Simulation summary

PBEsol on r²SCAN+rVV10 geometries run on self-supporting (101)-cut sheet of tetragonal anatase (I41/amd) TiO₂ made up of 6 layers of cations, (2×1) surface supercell, unpassivated, 2 Lu_Ti + 1 V_O per 39 Å², dopants in the top cation layer (remark: not checked against measurements) finished: solution energy (taking up bixbyite Lu2O3 and giving off rutile TiO2) = 0.932 eV per Lu, vacuum-level offset of the doped film minus that of the undoped film (dopant-side face relative to the opposite face) = -1.01 eV